Calculated properties

PET-OMAD-S (machine-learned potential) run on trigonal Al2ScN3 (P3m1) (remark: without LO-TO splitting) finished: highest-frequency Γ mode without LO–TO splitting = 766 cm-1